Calculated properties

When the aqueous conversion of [Ru(C4H4O6)(H2O)4]⁺ (octahedral, doublet, ligand bound by 1 alcohol O and 1 carboxyl O, protonated at alcohol O and carboxyl O) to [Ru(C4H5O6)(OH)(H2O)4]⁺ (octahedral, doublet, ligand bound by 1 carboxyl O, protonated at alcohol O ×2 and carboxyl O) (balanced by liquid water; ligand, in any protonation state: L-tartrate) is calculated with ωB97M-V/SMD//B3LYP-D4 with no outer waters (remark: not checked against measurements), the standard Gibbs energy change at 25 °C is 17.0 kJ mol⁻¹.
We ran r²SCAN+rVV10 on the ligand transfer F* + AlCl(CH3)2 → CH3* + AlFCl(CH3), which hands CH3 to a top Hf atom (originally bonded to 5 F and 3 O; already with 1 CH3 in place of as many F) on m-HfO2(-111) fluorinated to 18.3 F per nm² (1.31 nm² cell) (remark: this method missed its lab check on barriers; a higher saddle may lie on the way; a lower path may exist; a surface atom is also pulled from its site; the barrier may be largely the molecule's release from another site; the product has a lower form; the starting surface has a lower form; the surface is metastable, as it has a lower form) and found that its E_a,overall (largest rise from any state to a later one, incl. desorption) is 2.86 eV.
When the reaction Zr(OCH3)2* + F* + CH3OH(g) → Zr(OCH3)3* + HF(g) at a top Zr atom (originally bonded to 6 F) on ZrF4(100) in the β phase (1.54 nm² cell) is calculated with rev-vdW-DF2//r²SCAN+rVV10 (remark: not checked against measurements; a state may be metastable), the reaction energy of the ligand's uptake is 0.48 eV.
When interstitial Al (Al_i) in boron carbide [#8] (in the growth that favours it most, with chemical potentials relative to the elements of -0.17 eV for Al) is calculated with r²SCAN with HSE06 band edges (remark: a lower state may be missing; not checked against measurements), the formation energy E_f of the defect with charge +2 for a Fermi level at the top of the valence band is 2.29 eV, the formation energy E_f of the defect with charge +1 for a Fermi level at the top of the valence band is 4.00 eV, the formation energy E_f of the defect with charge 0 for a Fermi level at the top of the valence band is 6.67 eV, the formation energy E_f of the defect with charge -1 for a Fermi level at the top of the valence band is 9.27 eV, the formation energy E_f of the defect with charge -2 for a Fermi level at the top of the valence band is 12.58 eV and the formation energy E_f of the defect with charge -3 for a Fermi level at the top of the valence band is 16.61 eV.
We ran rev-vdW-DF2 on the reaction Ta(N(CH3)2)3(NH)* → Ta(N(CH3)2)2(NH)* + N(CH3)2* on N-terminated ε-TaN(10-11) (remark: this method missed its lab check; no saddle was found on the path) and found that its E_a along the proposed path (from the adsorbed reactant) is 0.43 eV.
We ran optB88-vdW//rev-vdW-DF2 on SiH3N(CH3)2* → SiH2N(CH3)2* + H* on Si-terminated CoSi2(111) with 16.1 Si/nm² preadsorbed (1.12 nm² cell) (remark: the same calculation in rev-vdW-DF2 missed its lab check on clean surfaces' barriers) and found that its transition-state energy relative to the adsorbed reactant is 0.52 eV and its transition-state energy referenced to the vapor-phase reactant is -0.30 eV.
We ran HSE06//r²SCAN+rVV10 on the reaction Cl(surface) + HF(g) → F(surface) + HCl(g) on partially F-substituted Si(111):Cl (one Cl per top Si atom, 2.6 Cl nm⁻² exchanged for F) (1.15 nm² cell) (remark: r2SCAN+rVV10 missed its lab check on metals) and found that its avg. reaction energy, zero to current coverage is -0.23 eV and its coverage-averaged reaction energy, 0.9 nm⁻² → this coverage is -0.23 eV.
When the H–O complex (H_i–O_i) in beta-silicon nitride (charge +1, atom: O with 1 H at 0.98 Å and 1 N at 1.49 Å, part of the defect) is calculated with HSE06 ΔSCF on r²SCAN geometries (remark: such values missed their lab check), the O 1s BE shift referenced to the oxygen-on-nitrogen defect with charge +1 is 0.28 eV.
When gaseous C12H28O4Si (SMILES CC(C)O[Si](OC(C)C)(OC(C)C)OC(C)C) (from the crystal with space group I41/a, 2 formula units per primitive cell) is calculated with rev-vdW-DF2, the dipole moment magnitude is 0.00 D, the harmonic frequency of the softest vibrational mode is 20 cm⁻¹ and the average silicon–oxygen bond length is 1.640 Å.
We ran optB88-vdW//r²SCAN+rVV10 on the reaction MoO2Cl2 → MoO2Cl* + Cl* at a full inhibitor layer of trimethylamine (bound by NMe3 → C3H8N* + ½ H2; 3.3 per nm²), less one molecule per cell, on pristine Mo(110) (1.54 nm² cell) (remark: not checked against measurements; its electronic state is in doubt) and found that its E(adsorbed products) − E(separated reactants) is -4.56 eV.
When the reaction AlI3* → Al vacancy + AlI3(g) at a top Al atom (originally bonded to 5 F) on AlF3 (amorphous) (1.39 nm² cell) is calculated with HSE06-D3(BJ)//r²SCAN+rVV10 (remark: not checked against measurements; a state may be metastable; one site of one small amorphous model), the E_des of the etch product is 2.61 eV.
When the reactant complex of the gas-phase ligand exchange MoF5 + Al(CH3)2Cl → MoClF4 + Al(CH3)2F (doublet) is calculated with PW6B95-D3(BJ)//ωB97X-D3(BJ) (ωB97X-V for some structures) (remark: not checked against measurements), the H_rel (298 K, separated reactants as zero) is -124.2 kJ mol⁻¹.
When the etch step *RuOCl2 + *Cl → RuOCl3(g) (the Ru is an adatom, and takes Cl from the terrace) on Ru(0001) with 4.0 Cl per nm² on its terrace (1.01 nm² cell) is calculated with rev-vdW-DF2//r²SCAN+rVV10 (remark: not checked against measurements; the open-shell product is less sure), the E_rxn to the isolated products is 5.52 eV, the desorption energy of the volatile product is 5.10 eV and the desorption energy of the gaseous product from its lowest adsorbed form found is 5.55 eV.
When an O atom (bonded to 2 In, 1 Ga and 1 Zn; 2.74 Å from the defect) at an O vacancy (charge 0; the missing O was bonded to 1 In and 2 Ga; nearest metals Ga at 1.6 Å, In at 1.7 Å, Ga at 2.4 Å, Zn at 2.6 Å and In at 3.4 Å) in a-InGaZnO (In:Ga:Zn = 3:1:1) is calculated with r2SCAN (remark: not checked against measurements; a learned potential made the glass; with the core hole its sign may differ), the O 1s binding energy shift in the initial-state approximation, relative to the O mean in the pristine film is -0.21 eV and the defect-induced initial-state shift in the O 1s binding energy of the same atom is -0.01 eV.
We ran r²SCAN+rVV10 on the band of the O-H stretch of weakly hydrogen-bonded OH bonded to Si (one mode per cell) on amorphous SiO2 with 4.1 OH per nm² (1.5 nm² cell) (remark: one small patch, and a learned potential made the glass) and found that its average length of the stretching bonds is 0.966 Å, its longitudinal interatomic force constant (Cartesian IFC) of the bond is 48.0 eV/Å² and its H···O hydrogen-bond length is 2.37 Å.
When dissociative electron attachment to gas-phase AuCl(CO) producing AuCl⁻ and CO is calculated with r²SCAN-D4//ωB97X-D3(BJ) (remark: not checked against measurements), the thermochemical threshold E_th(0 K) is 0.45 eV.
When the gas-phase reaction Mo(MeCp)(CO)2(NO) → Mo(MeCp)(CO)2 + NO is calculated with ωB97M-V//PBE0-D3(BJ) (remark: not checked against measurements; unsure, as CCSD(T) disagrees; a ground state's spin is unsure), the bond strength as the dissociation enthalpy at T = 298 K is 303.2 kJ mol⁻¹, the ΔG (298 K, 1 bar) is 252 kJ mol⁻¹, the ΔG (500 K, 1 bar) is 215 kJ mol⁻¹ and the ΔG (700 K, 1 bar) is 178 kJ mol⁻¹.
When an ordered monolayer of the sulfonic acid C4H10O3S (R-SO3H → RSO3* + ½ H2, R = butyl) on clean tungsten (110) surface (4.04 molecules per nm², 2 per cell) is calculated with optB88-vdW on rev-vdW-DF2 geometries (remark: not checked against measurements), the reaction energy per molecule relative to the uncoated surface and gas-phase molecules (negative = favorable) is -2.90 eV.
When a surface Co atom (bonded to 9 Co, and to Cl of the adsorbate; 0.1 Å above the adsorbate-free surface's top heavy atom; one of 6 alike) beside reacted AlCl3 (split into AlCl (on Co) and 2 × Cl (on Co)) on bare Co(0001) surface (coverage 1.19 per nm²) is calculated with PBEsol ΔSCF on r²SCAN+rVV10 geometries (remark: its lab check passed, but had no case like this; other products may be lower; about the mean of a spin-split line), the Co 2p3/2 CLS relative to the substrate component is -0.18 eV.
When an F atom (bonded to Si of the surface) of reacted SiF2 (split into FSi (on Ni and Si) and F (on Si)) on bare NiSi(010), in the setting Pnma, whose b is the shortest axis (coverage 0.89 per nm²) is calculated with PBEsol ΔSCF on r²SCAN+rVV10 geometries (remark: its lab check passed, but had no case like this; the thin slab distorts; the surface is metastable, as it has a lower form; other products may be lower), the Fermi-referenced F 1s XPS binding energy calibrated to a single measured peak is 685.07 eV.
We ran rev-vdW-DF2 on the Al3Ti(110) slab with one Si atom substituted at the Ti site 1.3 Å below its Al-terminated surface (Si relaxes off the site) (remark: this method missed its lab check on pure metals) and found that its formation energy of substitutional Si on the Ti site (referenced to the elemental solids) is 2.22 eV and its E_segr from a like site at 4.0 Å depth to this site (negative if exothermic) is 0.23 eV.
We ran rev-vdW-DF2 on the band of the Si-O stretch of OH bonded to Si (mixed with the motion of the slab's own bonds; 2 modes per cell) at the reacting site before the step O-H* + SiMe3(NMe2) → O-SiMe3* + HNMe2 on OH/4H-SiC(0001) (1 ML, Si on-top sites) (1.0 nm² cell) (remark: not checked against measurements; an idealized termination) and found that its infrared intensity I_⊥ (per cell, field perpendicular to the surface plane) is 61 km/mol.
We ran HSE06 on W on the Ga site (W_Ga) in monoclinic gallium oxide (on the Ga site with 6 O neighbours at a mean 2.00 Å, net spin 2 μB at charge +1 and 3 μB at charge 0) (remark: the carrier changes its orbital on the way; such barriers missed their lab check, and real ones can be far lower) and found that its classical electron-capture energy barrier from the crossing of the configuration-coordinate curves, initial charge +1 is 0.16 eV.
When an O atom (bonded to 3 In and 1 Zn; 3.85 Å from the defect) at interstitial H (charge +1; as a hydroxyl; nearest metals In at 2.6 Å, Zn at 2.6 Å, In at 2.7 Å, In at 2.9 Å and In at 3.0 Å) in amorphous In-Zn oxide (In:Zn = 1:1) is calculated with r2SCAN (remark: not checked against measurements; a learned potential made the glass; includes a lasting rearrangement of the glass; without the cell's charged background, about 0.2 eV higher per unit of positive charge; with the core hole its sign may differ), the O 1s binding energy shift in the initial-state approximation, relative to the O mean in the pristine film is 0.20 eV and the defect-induced initial-state shift in the O 1s binding energy of the same atom is -0.08 eV.